Compound & Symmetry & Case & Functional & Remark & Result \\
\hline
a shorted capacitor of polar (Pca21) Hf0.5Zr0.5O2 (001) between Ti-ended TiB2(0001) electrodes & - & 8 cation planes thick, ordered alloy, AlB2-type TiB2 strained to fit the film, abrupt single-domain model, polarization counted from cubic fluorite & HSE06 band edges on the r2SCAN+rVV10 line-up & this method missed its lab check; a band edge is near the Fermi level in r2SCAN+rVV10, so carriers may spill into the film & E$_C$ − E$_F$ at the interface that the polarisation points away from 1.22 eV; electron barrier Φ$_e$ at the interface with positive bound polarization charge 0.62 eV; p-type SBH (polarization away from the interface) 4.53 eV; depth of the valence-band maximum below the electrode Fermi level (P toward the interface) 5.13 eV \\
clean C54-TiSi$_2$(001) & - & Co atom (bonded to H and 2 C, and to 2 Si and Ti of the surface) of intact adsorbed CoCp2, coverage 0.64 per nm² & r2SCAN+rVV10 & the thin slab distorts; the surface is metastable, as it has a lower form; partly dissociated, with a bond stretched by over 18% & vertical position with respect to the top non-H surface atom prior to adsorption 1.5 Å \\
CdS & No. 186 & slip by 1/3[$\bar{1}$2$\bar{1}$0] on the (10$\bar{1}$0) plane, between atomic planes 2.35 Å apart, under 2% tensile biaxial strain in the plane & HSE06 on r2SCAN geometries & not checked against measurements & unstable stacking fault energy γ$_{usf}$ with relaxation only normal to the slip plane 676 mJ/m² \\
GaN (wurtzite), Ca content 4.17% and Si content 4.17% of cation sites & - & stress-free, one quasi-random Ga44Ca2Si2N48 cell & HSE06 on r2SCAN+rVV10 geometries & this method missed its lab check & calculated band gap (counting any defect levels) 3.22 eV \\